Computed values

At the DFT-PBEsol level, a Vac(Sn)^{0} center in tin germanide (SnGe3) (R3m, #160) (28-atom simulation cell) shows a N(E) within ~0.4 eV of EF of 0.263 states/eV per atom.
At the WC level, TiNiCd intermetallic (P-62m, #189) shows a N(E) within ~0.4 eV of EF of 0.941 states/eV per atom.
According to rev-vdW-DF2, a P(S) center (site 3 of 3) in TiSnS3Te (P3m1, #156) (doped with 16.7% phosphorus, biaxially strained by -0.5% in the ordered crystal's own (0001) plane) has a N(E) within ~0.4 eV of EF of 0.336 states/eV per atom.
At the DFT-PBE level, a Vac(Cu)^{0} center (site 1 of 3) in SrCaCu10 intermetallic (P6/mmm, #191) (36-atom simulation cell) shows a N(E) within ~0.4 eV of EF of 0.393 states/eV per atom.
According to PBE+D3(BJ), a Ti(i)^{0} center in zirconium titanium selenide (ZrTiSe4) (P2/m, #10) (24-atom simulation cell) has a N(E) within ~0.4 eV of EF of 0.449 states/eV per atom.
At the optB88-vdW level, MoAs2 (C2/m) shows a N(E) within ~0.4 eV of EF of 0.392 states/eV per atom.
According to DFT-PBEsol, ZrW3O8 (P1) has a N(E) within ~0.4 eV of EF of 0.410 states/eV per atom.
According to PBE+D3(BJ), a Br(S) center in Zr2Pt3S2Se8 (P-3m1, #164) (1 of 6 replaced) has a N(E) within ~0.4 eV of EF of 0.206 states/eV per atom.
According to DFT-PBEsol, hafnium zirconium nitride (Hf2Zr3N5) (C2/m, #12) has a N(E) within ~0.4 eV of EF of 0.325 states/eV per atom.
According to DFT-r2SCAN, a Vac(Al)^{0} center in IrRhAl2 intermetallic (P4/mmm, #123) (32-atom simulation cell) has a N(E) within ~0.4 eV of EF of 0.153 states/eV per atom.
At the DFT-PBE level, V2SbTeS (P2_1/m, #11) shows a N(E) within ~0.4 eV of EF of 0.621 states/eV per atom.
According to DFT-PBE, AlIn3C2O2 (P3m1, #156) has a N(E) within ~0.4 eV of EF of 0.173 states/eV per atom.
At the RPBE level, a Vac(C)^{0} center (next to 5 Hf and 1 Ti) in TiHf2C2N (I4mm, #107) (30-atom simulation cell) shows a N(E) within ~0.4 eV of EF of 0.251 states/eV per atom.
According to DFT (LDA), a Vac(W)^{0} center in tantalum tungsten sulfide (TaWS4) (P-6m2, #187) (24-atom simulation cell) has a N(E) within ~0.4 eV of EF of 0.641 states/eV per atom.
According to GFN1-xTB (tight binding), a neutral Nb vacancy in NbMoS2Se2 (P3m1) (24-atom cell) (remark: doubtful: it relaxed to a cell whose proportions differ from the given one's by over 8%) has a N(E) within ~0.4 eV of EF of 0.478 states/eV per atom.
According to PBE+D3(BJ), HgIn2 intermetallic (I4/mmm, #139) has a N(E) within ~0.4 eV of EF of 0.429 states/eV per atom.